Simulation summary

Compound	Symmetry	Theory	Result
Co₃Ir	No. 65	DFT-r2SCAN	mean Bader basin volume (Co) 10.6 Å³; mean Bader basin volume (Ir) 16.4 Å³
CdCo₂F₆	No. 162	r2SCAN+U	mean Bader basin volume (Cd) 14.5 Å³; mean Bader basin volume (Co) 9.2 Å³; mean Bader basin volume (F) 13.7 Å³